Computed values

Crystal	Space group	Functional	Result
Ru2GeAs	Pmc21	DFT (r2SCAN)	mean interband ε2 from 800 to 2500 nm 16
scandium hafnium tin nitride (Sc2Hf2Sn2N)	I4/mmm, tetragonal	DFT (r2SCAN)	absorption of a small sphere in water (400 to 700 nm) 16 μm²/μm³; absorption of a small sphere in water (700 to 1350 nm) 6.2 μm²/μm³
Ba2Mn3As2O2	I4/mmm	DFT (r2SCAN)	electrons per atom (filled shells, Ba 5p) 5.9; band centre from the Fermi level (filled shells, Ba 5p) -13.87 eV; electrons per atom (filled shells, Mn 3d) 5.4; band centre from the Fermi level (filled shells, Mn 3d) -4.06 eV; electrons per atom (filled shells, As 4s) 1.7; band centre from the Fermi level (filled shells, As 4s) -11.69 eV
ordered Hf0.5Ti0.5Ag2	P4/mmm, tetragonal	DFT (r2SCAN)	colour CIELAB (L*) 78; colour CIELAB (a*) -4; colour CIELAB (b*) 8; colour CIELAB (C*) 9
rubidium europium iodide (RbEu2I5)	P21/c, monoclinic	r2SCAN+rVV10	nearest neighbours (Eu–I) 3.22 Å; nearest neighbours (Rb–I) 3.62 Å
lanthanum zinc bismuth oxide (LaZnBiO)	P4/nmm, tetragonal	DFT (r2SCAN)	mean electron mass 0.19 electron masses
TlVO9S2	P212121, orthorhombic	DFT (r2SCAN)	elastic constant (C11) 118 GPa; elastic constant (C12) 20.6 GPa; elastic constant (C13) 27.2 GPa; elastic constant (C22) 42.3 GPa; elastic constant (C23) 17.8 GPa; elastic constant (C33) 32.8 GPa
Sr2PdSn	Amm2	DFT (r2SCAN)	states at the Fermi level 0.60 per eV per atom
titanium aluminum oxide (Ti6Al2O)	Fm-3m, cubic	DFT (r2SCAN)	permittivity at 633 nm (ε1) 3.5; permittivity at 633 nm (ε2) 16
K2Na2TeS	P4mm	r2SCAN+rVV10	mean Bader charge (K) 0.78 e; mean Bader charge (Na) 0.81 e; mean Bader charge (Te) -1.57 e; mean Bader charge (S) -1.62 e
CsAuS2O8	P21/c, monoclinic	DFT (r2SCAN)	electrons per atom (filled shells, O 2p) 4.8; band centre from the valence band top (filled shells, O 2p) -2.98 eV
Ag3MnSe4	I-42m	r2SCAN+rVV10	magnetisation 0.12 T; spin polarisation at Fermi level 68 %